Computed values

orthorhombic AgCu2Al in Pmmn, orthorhombic by HISS => calculated band gap 0.0 eV
tetragonal CaCo4P2 in P4_2/mnm, tetragonal, Y-for-Ca substitution (Y_Ca), on 1 of 4 sublattice sites by r2SCAN+SOC (remark: doubtful: it includes the strain energy of another functional's geometry) => substitution energy -1.1 eV
Au2CuZn4 in R-3m by r2SCAN+SOC => volume 16 Å³ per atom
monoclinic HfZrSnS2Se4 in Cm, monoclinic by N12 (remark: doubtful: it includes the strain energy of another functional's geometry) => energy of mixing from Hf2SnS2Se4 and Zr2SnS2Se4 in the P3m1 structure 0.228 meV/atom
orthorhombic PbSn2Te3 in Immm, orthorhombic, neutral Pb-on-Sn antisite defect (Pb_Sn), 30-site supercell by AM05 (remark: doubtful: the cells may differ in a second way, such as a distortion that only some of them made, so their differences needn't come from the stated change) => calculated widest gap near the Fermi level 0.262 eV, calculated gap between filled and empty levels 0.262 eV
Nb3Mo3AgAl in R3, neutral Ag-on-Mo antisite, 32-atom cell, from the pure elements by DFT (r2SCAN) => formation energy 0.5 eV
cubic W3Ir in Pm-3n, cubic by hybrid DFT (HSE06) => volume 15 Å³ per atom
HfSnS4 in P21/m, sheet, 2 layers by TASK => electron affinity 4.9 eV
tetragonal Sr3Ni4Cu4 in I-42m, tetragonal, Y-for-Sr substitution (Y_Sr), on 1 of 9 sublattice sites by hybrid DFT (HSE06) (remark: doubtful: the average over energy may be far from the value at the Fermi level itself, and can even change the other way) => density of states within about 0.4 eV of the Fermi level 0.210 states/eV per atom
monoclinic Ga5PNAs2Sb in Cm, monoclinic by PET-OMAD-S (machine-learned potential) => shear modulus (Hill average) 40.11 GPa, Young's modulus (Hill average) 101.9 GPa, highest zone-centre vibration of the computed cell 554.6 cm⁻¹, energy of mixing from Ga5N2As2Sb and Ga5P2As2Sb in the Cm structure 2.575 meV/atom, Poisson's ratio (Hill average) 0.270, longitudinal speed of sound in a polycrystal 4.840 km/s
orthorhombic WReSSe3 in Pmn2_1, orthorhombic, 2D form, 2-layer-thick film by HSE03+SOC (remark: doubtful: the cells may differ in a second way, such as a distortion that only some of them made, so their differences needn't come from the stated change) => density of states within about 0.2 eV of the Fermi level 0.390 states/eV per atom
trigonal Na3Ag3Mn3Te5S in P31m, trigonal, mid pair by PET-OMat-S (machine-learned potential) (remark: not the ground state) => interaction energy of the pair (negative for attraction) -0.069 eV